First-principles data

PBEsol run on (100) orthorhombic MnCo surface (No. 51), slab thickness = 5.8 Å (remark: doubtful) finished: magnetization M = 0.2 μ_B/atom
PBEsol+U run on lithium niobate-type MgTiO₃, strontium replacing titanium (Sr_Ti), 1 out of 8 finished: net spin magnetic moment per cell = 2 μ_B, largest on-site spin moment = 0.505 μ_B
r²SCAN run on trigonal Y₃Pt₂Au₃ (No. 157) finished: near-Fermi-level density of states (DOS, window half-width ≈ 0.4 eV) = 0.531 states/eV per atom
LDA run on (112̄0) hexagonal ScAl₂ surface (No. 191), slab thickness = 11.1 Å (remark: doubtful) finished: near-Fermi-level density of states (DOS, window half-width ≈ 0.2 eV) = 0.572 states/eV per atom
rVV10 run on monoclinic ZrSn₄S₂Se₈ (No. 8) finished: average volume per atom = 26 Å³ per atom
MACE-MPA-0 (machine-learned potential) run on monoclinic LiMgSc₈Ag₂Zn₄ (No. 10) finished: K_0 = 61 GPa
r²SCAN+rVV10 run on hexagonal AlB₂N₃ (No. 193), nanosheet, N = 5 layers finished: electron affinity = 1.9 eV
B1WC run on rhombohedral MgSnC₂O₆ (No. 148), aluminum replacing carbon (Al_C), 1 out of 14 finished: computed maximum gap around the Fermi energy = 3.701 eV, computed energy separation between the highest filled and lowest empty states = 0.518 eV, net spin magnetic moment per cell = 1 μ_B, largest on-site spin moment = 0.123 μ_B